First-principles data

According to transition-state theory on HSE06-D3(BJ)//r2SCAN+rVV10, the reaction C2H3O2* + H2O → AcOH + OH* at a full inhibitor layer of acetic acid (bound by AcOH + OH* → C2H3O2* + H2O; 3.4 per nm²) on non-crystalline SiO₂ with 4.1 surface OH groups per square nanometer (1.45 nm² cell, gas at 10 Pa) (remark: r2SCAN+rVV10 missed its lab check on layers' densities and losses; one patch of a glass that a learned potential made; the saddle covers only part of the step; the slab has a lower form) has an Arrhenius activation energy of the reaction from the adsorbed state at 250 °C of 0.48 eV, a log10 of the forward rate constant from the adsorbed state (s⁻¹) at 250 °C of 7.0, a common logarithm of the rate coefficient for the reverse process (per second) at 250 °C of 6.6 and a log10 of the reactive sticking probability at 250 °C of -5.0.